compound	theory	remark	E_ads (vs. isolated atom, negative = bound) [eV]
a single Mo adatom on one layer of pseudomorphic Co on Cu(100)	RPBE	the same calculation in r2SCAN+rVV10 missed its lab check on metal adatoms; the adatom is metastable, as it's lower once it enters or rearranges the surface; the added element's arrangement is assumed	-4.261
a single Mo adatom on Ru(0001) with Zn in a quarter of its top layer	DFT (PBEsol)	the same calculation in r2SCAN+rVV10 missed its lab check on metal adatoms; the added element's arrangement is assumed	-6.276